DFT results

formula, symmetry, system, functional, remark, energy of defect formation with the Fermi level at the gap centre [eV]
trigonal Cd2SeS, P3m1, "S self-interstitial, in the growth that favours it most", r²SCAN+rVV10 with HSE06 band edges, -, 1.40
cubic ruthenium hafnium silicide Ru2HfSi, Fm-3m, "Si vacancy, in the growth that favours it most", r²SCAN with HSE06 band edges, further charges may be stable, 0.65
tetragonal CuAl3As2Se2, P-4m2, "Al on the Cu site, in the growth that favours it most", r²SCAN with HSE06 band edges, further charges may be stable, 1.40
LiNbO2, R3m, "interstitial H, in the growth that favours it most", r²SCAN with HSE06 band edges, -, 2.96
tetragonal Ca2Mg2GeSi, P4mm, "Si on the Ge site, in the growth that favours it most", r²SCAN with HSE06 band edges, -, -0.09
monoclinic yttrium scandium nitride Y5ScN6, C2/m, "Y on the Sc site, in the growth that favours it most", r²SCAN with HSE06 band edges, "Its formation energy is below zero at every Fermi level, so either the crystal takes up this defect in bulk, or a competing phase that would limit it isn't listed", -0.33
Ba2LaNbO6, C2/m, "interstitial H, in the growth that favours it most", r²SCAN with HSE06 band edges, -, 0.45
tetragonal K2Mg2AsP, P4mm, "K on the Mg site, in the growth that favours it most", r²SCAN+rVV10 with HSE06 band edges, further charges may be stable, 1.45
tetragonal PtS (platinum monosulfide), P4_2/m, "interstitial Li atom, in the growth that favours it most", r²SCAN with HSE06 band edges, -, 0.80
BaAl2(P2O7)2, P-1, "N on O's site, site 2i at 0.32 0.37 0.24, in the growth that favours it most", r²SCAN with HSE06 band edges, -, 2.09
rhombohedral NaLuS2 (sodium lutetium sulfide), R-3m, "S vacancy, in the growth that favours it most", r²SCAN with HSE06 band edges, further charges may be stable, -0.27
Zn2SnSe4, I-4, "Al on Sn's site, in the growth that favours it most", r²SCAN+rVV10 with HSE06 band edges, further charges may be stable, 0.24
monoclinic Cu2Al2Te3S, C2, "Al vacancy, in the growth that favours it most", r²SCAN+rVV10 with HSE06 band edges, further charges may be stable, 1.63
tetragonal perovskite barium titanium oxide, -, "Mo incorporated on the Ti sublattice, in the growth that favours it most", r²SCAN with HSE06 band edges, "further charges may be stable; By its imaginary polar vibration the perfect crystal would distort at 0 K, and these numbers are for the undistorted form", -1.77
orthorhombic NaW2O5(AsO4), P2_12_12_1, "O vacancy, site 4a at 0.1 0.75 0.2, in the growth that favours it most", r²SCAN with HSE06 band edges, further charges may be stable, -0.36
BaLa2O4, Pnma, "Ba vacancy, in the growth that favours it most", r²SCAN with HSE06 band edges, -, 0.08
orthorhombic CaAg2SiS4, I222, "S vacancy, in the growth that favours it most", r²SCAN with HSE06 band edges, "further charges may be stable; The perfect crystal gains by a distortion that a defect or a carrier set off in another calculation, so it is probably unstable at 0 K, and these numbers are for the undistorted form", 1.46
LaAs2P3, P21/m, "Si on P's site, site 4f at 0.38 0.59 0.02, in the growth that favours it most", r²SCAN with HSE06 band edges, -, 0.43
tetragonal Cd2SnSiAs4, I-4, "P incorporated on the Si sublattice, in the growth that favours it most", r²SCAN+rVV10 with HSE06 band edges, -, 0.79
Zn2SnO4, Cmmm, "F on O's site, site 4j at 0 0.28 0.5, in the growth that favours it most", r²SCAN with HSE06 band edges, -, -1.01
CsCdAsSe3, P21/c, "Cd on Cs's site, in the growth that favours it most", r²SCAN+rVV10 with HSE06 band edges, -, 1.97
orthorhombic magnesium tin oxide MgSn2O3, Pnma, "Mg self-interstitial, in the growth that favours it most", r²SCAN with HSE06 band edges, further charges may be stable, 3.87
tetragonal B2CS, I-42d, "C self-interstitial, in the growth that favours it most", r²SCAN with HSE06 band edges, further charges may be stable, 5.02
monoclinic C7H6Cl2N4, P2_1/c, "F incorporated on the Cl sublattice, site 4e at 0.39 0.1 0.78, in equilibrium with the phases into which the crystal would decompose", r²SCAN+rVV10 with HSE06 band edges, -, 0.43